Simulation summary

hybrid DFT (HSE06) run on magnesium zinc telluride MgZn2Te3 (space group Cc, no. 9) finished: computed electronic band gap = 2.53 eV
r²SCAN+rVV10 run on indium hafnium bromide In2HfBr6 (space group R-3, no. 148) finished: ΔE_f = -1.24 eV atom⁻¹
a hydrogen-like model (on r²SCAN+rVV10's band mass) run on In4As3P (space group Pmm2), interstitial Ga (remark: a hydrogen-like estimate) finished: depth of the defect donor level from the conduction band edge (HSE06 hybrid functional) = 0.00 eV
DFT (r2SCAN) run on intermetallic Pr5Eu (space group Cmmm, no. 65), (010)-oriented surface finished: surface energy = 0.70 J m⁻²
DFT-PBEsol run on scandium zirconium nitride Sc3Zr5N8 (space group R-3m, no. 166), compare: mixture finished: volume calculated with the PBEsol functional = 11.54 Å³/atom, PBEsol formation energy = -2.021 eV atom⁻¹
band alignment (HSE06, as a correction to r²SCAN+rVV10) run on potassium magnesium phosphide KMgP (space group P4/nmm, no. 129), (001)-oriented surface finished: band-edge margin for hydrogen production at pH 7 with the HSE06 hybrid functional = 4.72 eV, VBM offset below the O₂/H₂O redox level at pH 7 (HSE06) = -3.06 eV, HSE06 limiting driving force for water splitting at pH 7 on the most stable surface = -3.06 eV
DFT (r2SCAN) run on intermetallic MnFeGa (space group Pnma, no. 62), (113)-oriented surface finished: WF = 4.32 eV
DFT (r2SCAN) run on Li2Mg6Cu (space group P-3m1) finished: elongation of the equilibrium crystal shape = 1.04, ECS flatness = 1, fractional area of the dominant set of symmetry-equivalent faces on the Wulff polyhedron = 29 %, average surface energy of the equilibrium crystal shape = 0.77 J m⁻², E_form (5 nm NP) = 0.080 eV atom⁻¹, sphericity (Wulff construction) = 0.95
evGW0 from r²SCAN run on ZnHfN2 (space group P3m1) finished: smallest direct gap from eigenvalue self-consistent GW0 = 3.90 eV
DFT (r2SCAN) run on barium lanthanum gold sulfide BaLaAuS3 (space group Cmcm, no. 63), neutral S vacancy finished: ΔM_tot per vacancy = 0.00 μ_B
r²SCAN+rVV10 run on Hg2CdTe2S (space group Cc), neutral Hg vacancy finished: ΔM_tot per vacancy = 0.00 μ_B
r²SCAN+rVV10 run on B1 hafnium carbide finished: crystal density = 12.74 g/cc, cohesive energy per atom = 8.32 eV atom⁻¹, density of states at the Fermi level = 0.116 per eV per atom [measured: density = 12.2 g/cm³ (ceramic, bulk density), cohesive energy = 8.505 eV per atom (NaCl type)]
DFT (r2SCAN) run on tungsten aluminum boride W2AlB2 (space group P4/mbm, no. 127) finished: incompressibility = 304 GPa
DFT (r2SCAN) run on Ga2Te3 (gallium(III) telluride) (space group Cc, no. 9) finished: electronic part of the relative permittivity at the r²SCAN level = 9.94
DFT (r2SCAN) run on Sc2AgSi2 (space group P4/mbm) finished: volume = 17.8 Å³/atom
r²SCAN+rVV10 run on CdAl2Br8 (cadmium tetrabromoaluminate) (space group Pc, no. 7) finished: ΔE_f = -1.20 eV atom⁻¹
DFT (r2SCAN) run on intermetallic Ba2Pd3In5 (space group Ibam, no. 72), B at an interstitial site finished: binding energy E_b of one inserted B atom = -0.86 eV, effective volume of one added boron atom = 16.8 Å3, change in total magnetic moment of the cell on adding one B atom = 0.00 μ_B
DFT (r2SCAN) run on intermetallic Nb4NiGa (space group P4/mcc, no. 124) finished: crystal density = 8.46 g/cc, E_compound − E_competing phases = 28 meV/atom, cohesive energy per atom = 5.78 eV atom⁻¹, density of states at the Fermi level = 0.76 per eV per atom
RPBE run on thorium zirconium silicide Th2Zr3Si4 (space group P21/c, no. 14), (100)-oriented surface (remark: on (100), nearest to Th and Zr) finished: DFT-RPBE N2 dissociation barrier starting from the gas-phase molecule = 0.03 eV
DFT (r2SCAN) run on Hf4GaN2 (space group Cmcm), dilute C solute finished: solution energy of C on the N site = -2.05 eV, solution energy of C on the N site at saturation = 0.01 eV, relaxation volume of C on the N site = 2.3 Å3
DFT (r2SCAN) run on Ta5Mo2 (space group I4/mmm) finished: ΔE_f = -0.13 eV atom⁻¹
DFT (r2SCAN) run on intermetallic NaLi6Au5 (space group Immm, no. 71), (101)-oriented surface finished: surface energy = 0.60 J m⁻²
DFT (r2SCAN) run on BaO (barium oxide) (space group F-43m, no. 216) finished: crystal density = 4.90 g/cc, E_compound − E_competing phases = 95 meV/atom, cohesive energy per atom = 5.10 eV atom⁻¹ [measured: BaO (Fm-3m): cohesive energy = 5.0837 eV per atom (0 K); BaO (halite type, Fm-3m): density = 6.02 g/cm³]
r²SCAN+rVV10 run on CaSnSe2 (space group P4/mmm) finished: magnetic moment per atom = 0.00 Bohr magnetons per atom